DFT results

| formula | symmetry | system | method | remark | a-axis lattice thermal conductivity of a single 100 nm grain [W/mK] | κ_L ∥ b (within one 100 nm grain) [W/mK] | κ_L along c in a single 100 nm grain [W/mK] |
|---|---|---|---|---|---|---|---|
| Ac2NI2Cl | Ibam | at 300 K | r2SCAN+rVV10 | - | 0.87 | 0.55 | 2.4 |
| Ca2ZnBiN | P4/mmm | at 300 K | r2SCAN | metallic, and in good metals electrons carry most of the heat; the lattice part leaves out scattering by electrons, so may be too high | 2.9 | 2.9 | 3.6 |
| VFe3Se4 | P-4 | T = 600 K | r2SCAN | - | 1.6 | 1.6 | 1.7 |
| BiTlPo2 | R-3m | T = 300 K | r2SCAN+rVV10 | - | 1.1 | 1.1 | 1.0 |
| CaSr2As2 | Ibam | T = 300 K | r2SCAN+rVV10 | - | 1.4 | 1.0 | 1.5 |
| MnCs2F5 | P4/mmm | T = 300 K | r2SCAN+U | - | 0.64 | 0.64 | 1.4 |
| VCs2F4 | I4/mmm | T = 300 K | r2SCAN+U | - | 2.1 | 2.1 | 0.71 |
| ordered Ga0.5Al0.5O | R-3m | T = 300 K | r2SCAN | These force constants put the top of the spectrum at 736 cm⁻¹, where frozen waves give 822, so the fit is doubtful | 31 | 31 | 7.0 |
| AlSiCN | P3m1 | T = 300 K | r2SCAN | - | 92 | 92 | 60 |
| FeTaO4 | P2/c | at 600 K | r2SCAN+U | - | 3.8 | 2.6 | 4.4 |
| PtS | P4_2/m | T = 300 K | r2SCAN | - | 13 | 13 | 12 |
| NiMgSi2O6 | C2/c | T = 300 K | r2SCAN+U | - | 6.4 | 5.7 | 11 |
| In2BaAs2 | P2/m | T = 300 K | r2SCAN+rVV10 | - | 1.6 | 2.4 | 1.4 |
| RhFeBaO6 | P312 | T = 600 K | r2SCAN+U | - | 3.1 | 3.1 | 1.3 |
| CoGeF6 | R-3 | T = 300 K | r2SCAN+U | - | 4.4 | 4.4 | 5.7 |
| AgHfO(PO4) | C2/c | at 300 K | r2SCAN | - | 1.3 | 1.1 | 2.0 |